Calculated properties

According to MACE-MPA-0 (machine-learned potential), Se3Ta2 (No. 11) has a formation energy from the elements of -0.73 eV per atom.